Simulation summary

Q: What does hybrid DFT (HSE06) give for CaGeC2O6 (space group R-3, no. 148) (on the lattice of CaSnC2O6)?
A: The calculated electronic band gap is 5.0 eV.